First-principles data

* wurtzite BeO (space group P6_3mc), B_{Be}-Li_{Be} complex: PBE0 binding energy (positive if they attract) (B_Be(+1) + Li_Be(0) → B_Be–Li_Be(+1)) 0.26 eV, binding energy (positive if they attract) (B_Be(+1) + Li_Be(-1) → B_Be–Li_Be(0)) 0.83 eV, binding energy (positive if they attract) (B_Be(-1) + Li_Be(-1) → B_Be–Li_Be(-2)) -0.21 eV
* Ag2CdSiS4 (space group Pmn21), F on S's site, site 2a at 0 0.39 0.87, in the growth that favours it most: r2SCAN with HSE06 band edges formation energy with Fermi level in mid gap 1.14 eV
* (112) La2Pt3CuSi4 surface (space group P-4m2), top layer PtSi, then La2PtCuSi2: r²SCAN surface energy 1.32 J/m²
* MgCdSe2 (space group P-4m2), Cd on Mg's site: DD-RSH-CAM transition level above valence band (+2/0) 0.12 eV, transition level below conduction band (+2/0) 3.08 eV
* Cu2Zn0.75Fe0.25GeSe4 (space group I-42m), random-alloy phase: r²SCAN formation energy -0.41 eV per atom
* PtSi3P2 (space group P1), Va_{Pt}, at (0, 0, 0) on Wyckoff site 1a, growth optimized to form this defect: r2SCAN with HSE06 band edges formation energy with Fermi level in mid gap 3.27 eV
* Zn4P6ON12 (space group I-43m), interstitial H: HSE transition level above valence band (+1/-1) 3.18 eV, transition level below conduction band (+1/-1) 1.46 eV
* (100) AgInAl4Se8 surface (space group C2), top layer Se, then AlSe and AgInAl2Se4: r2SCAN+rVV10 tensile surface stress averaged over directions 0.5 N/m
* hafnon (HfSiO4), B_{Si}-Si_{Hf} complex: r²SCAN (remark: the host may rearrange around B_Si–Si_Hf(+2)) metastable transition level above valence band (+2/+1) -0.07 eV
* hexagonal La2O3 (space group P-3m1), F on O's site, site 1a at 0 0 0, in the growth that favours it most: r2SCAN with HSE06 band edges (remark: further charges may be stable) formation energy with Fermi level at valence band top (charge +1) -4.04 eV
* Na2BeSiO4 (space group P21/c), Be vacancy, in the growth that favours it most: r2SCAN with HSE06 band edges formation energy with Fermi level in mid gap 1.85 eV
* (0001) Fe5Si3 surface (space group P6_3/mcm), top layer Fe3Si3, then 2 Fe: r²SCAN work function 4.53 eV
* MgCN2 (space group R-3m): r²SCAN theoretical least direct gap 5.20 eV
* Zn2SnO4 (space group P4_122), interstitial Zn diffusion, ion charge: 2, path: the easiest that leads in all three directions: r2SCAN on a learned potential's paths migration barrier in all three directions 0.52 eV
* double perovskite Ba2MgWO6 (space group Fm-3m), N_{O}: HSE transition level above valence band (0/-1) 1.57 eV, transition level below conduction band (0/-1) 2.75 eV
* MgHgS2 (space group P3m1), F on S's site, site 1b at 1/3 2/3 0.1: HSE (remark: further charges may be stable) transition level above valence band (+1/-1) 1.70 eV, transition level below conduction band (+1/-1) 0.03 eV
* (311) Ta8CN7 surface (space group Fm-3m), top layer N (out of CN3), then a half layer of Ta, a half layer of N and 4 Ta and, on the other side, top layer a half layer of N, then a half layer of Ta, CN2 (out of CN3) and 4 Ta: r²SCAN mean tensile surface stress averaged over directions 3.2 N/m
* (110) CuNbF6 surface (space group Fm-3m), top layer 2 F, then CuNbF2, from the bulk band edges: HSE electron affinity 4.23 eV
* Sr4RuO6 (space group R-3c), (11-20) surface, ending in 2 Sr over 2 O: r²SCAN tensile surface stress averaged over directions -0.2 N/m
* Ti3Sn7O20 (space group Cmmm), Al_{Sn}, Wyckoff position 2c at (0.5, 0, 0.5): r2SCAN with HSE06 band edges (remark: further charges may be stable) transition level above valence band (0/-1) 0.58 eV, transition level below conduction band (0/-1) 3.13 eV
* Ca2Pt7AlP3 (space group I-4m2), (116) surface, ending in PtP over 2 Pt: r²SCAN outer atoms move out from slab middle (Pt) 0.07 Å, outer atoms move out from slab middle (P) -0.07 Å
* BiInTe (space group Pnma), Va_{In}⁰, In-rich conditions: r2SCAN+rVV10 unrelaxed formation energy 2.78 eV
* C3H5NO2SZn (space group P2_12_12_1), Va_{H}⁰, 4a site (0.16, 0.82, 0.94), H-rich conditions: r2SCAN+rVV10 formation energy 1.63 eV
* HfCoP (space group Pnma): r²SCAN volume 13.4 Å³ per atom